DFT results

aluminum monoselenide (space group P63/mmc) by HSE06 → theoretical smallest direct gap 2.96 eV, theoretical E_gap with SO coupling 1.79 eV